r²SCAN on HSE06 geometries run on zinc-blende GaP [F-43m], Mg on Ga's site next to a vacancy of P, charge -3, spin 1/2, about Cs symmetry, nucleus: P with 4 Ga at 2.33 to 2.43 Å, 2.43 Å from the atom with the most spin, mean of 2 alike (remark: the isotropic part lacks core polarization) finished: isotropic hfcc a(³¹P) = 66.2 MHz, ³¹P anisotropic hyperfine coupling constant b (A∥ = a + 2b) = 7.11 MHz